Calculated properties

With HSEsol, we obtain for Hg27TeS26 (F-43m) a magnetic moment per atom of 0.00 Bohr magnetons per atom. With r²SCAN, we obtain for Fe3Al2 (Fdd2, #43) a magnetic moment per atom of 1.46 Bohr magnetons per atom. Calculations on V2Co (P42/mnm, #136) with r²SCAN yield a magnetic moment per atom of 0.00 Bohr magnetons per atom. With r²SCAN, we obtain for NaScP2S6 (P-31c, #163) a magnetic moment per atom of 0.00 Bohr magnetons per atom. Calculations on AlGePo (R-3m, #166) with r2SCAN+rVV10 yield a magnetic moment per atom of 0.00 Bohr magnetons per atom. With r2SCAN+rVV10, we obtain for La7In3 (Cmmm, #65) (remark: the magnetic order is undecided) a magnetic moment per atom of 0.06 Bohr magnetons per atom. With r2SCAN+rVV10, we obtain for MgTiPt2 (Fm-3m, #225) a magnetic moment per atom of 0.00 Bohr magnetons per atom. Calculations on Ti2NbPd (P4/mmm) with r²SCAN yield a magnetic moment per atom of 0.00 Bohr magnetons per atom. With r²SCAN, we obtain for Y2Mo2C3 (C2/m) a magnetic moment per atom of 0.00 Bohr magnetons per atom. Calculations on Ti5Te4 (I4/m, #87) with PBEsol yield a magnetic moment per atom of 0.00 Bohr magnetons per atom. Calculations on Hf3NbO (Pm-3m, #221) with r²SCAN yield a magnetic moment per atom of 0.00 Bohr magnetons per atom. With r²SCAN, we obtain for SrIn (Fdd2) a magnetic moment per atom of 0.00 Bohr magnetons per atom. With r²SCAN, we obtain for LaMnN2 (Pmmn, #59) a magnetic moment per atom of 0.00 Bohr magnetons per atom. With r2SCAN+rVV10, we obtain for Li3Zn2SbO6 (C2/m) a magnetic moment per atom of 0.00 Bohr magnetons per atom. Calculations on Mn5Ga2Si (I4/mmm, #139) with r²SCAN (remark: the magnetic order is undecided) yield a magnetic moment per atom of 0.84 Bohr magnetons per atom. Calculations on CeCo2Ge2 (I4/mmm, #139) with r²SCAN yield a magnetic moment per atom of 0.20 Bohr magnetons per atom.